r2SCAN meta-GGA predicts that Si-site Mn at the Σ11 symmetric tilt grain boundary with (113) boundary plane and [1-10] tilt axis in fluorite NiSi2 (areal solute density 1/0.72 nm⁻²) (remark: not checked against measurements; the cut leaves faces that lie above the crystal's plain ones) has a free-surface minus interface segregation energy per solute atom (Rice-Wang, negative = embrittling), with the most stable site on either fracture surface of 1.11 eV, a solute-induced change in work of separation, with the solute at its most stable site on either fracture surface of 0.25 J m-2 and a surface segregation energy from a substitutional site in bulk NiSi2, solute at its most stable site on either fracture surface (negative if bound) of 0.69 eV.
GGA-PBEsol predicts that Mo (bcc) sigma-5 (210)[001] symmetric tilt boundary containing V (areal solute density 1/0.89 nm⁻²) (remark: only its sign in r2SCAN was checked against measurements; the fracture surfaces are metastable) has a free-surface minus interface segregation energy per solute atom (Rice-Wang, negative = embrittling), with the most stable site on either fracture surface of -0.08 eV.
GGA-PBEsol predicts that Ti at the Rh(111)/TaN(0001) coincidence interface with N-terminated WC-type TaN (1.00 nm² of interface per solute atom, surface cell ratio 16:13, relative rotation 13.9°, residual TaN strain 1.5% / 1.5%) (remark: the same calculation in r2SCAN missed its lab check; an idealized interface, with no sites tried inside the TaN; the fracture surfaces are metastable) has a solute-induced change in the work of separation per solute atom in the Rice-Wang model, solute on the TaN side after fracture (negative = embrittling) of -0.24 eV.
r2SCAN meta-GGA predicts that copper on Ir sites in the IrAl(110) / Ta-terminated WC-type TaN(0001) coincidence interface (1.14 nm² of interface per solute atom, surface cell ratio 9:16, relative rotation 5.9°, residual TaN strain -0.4% / -4.2%) (remark: this method missed its lab check; an idealized interface, with no sites tried inside the TaN; the host has moments that may be an artifact; the conductor would break within itself first) has a solute-induced change in the work of separation per solute atom in the Rice-Wang model, solute on the TaN side after fracture (negative = embrittling) of 0.27 eV and a change in ideal work of separation per unit area on solute segregation, solute remaining on the TaN surface of 0.04 J m-2.